Simulation summary

GGA-PBEsol predicts that the O site occupied by C in a stack of amorphous HfO₂ between two TiN(001) contacts (mixed Hf/Ti site (2 Hf, 1 Ti), 2.3 Å from the electrode's outermost plane at interface 1, 8.6×10¹³ cm⁻²) (remark: one site in one model; includes another atom's leaving its site; includes a wider rearrangement of the stack; not checked against measurements) has an E^f(E_F = E_F,electrode) with atomic chemical potentials μ from graphite and molecular O₂ of 4.76 eV.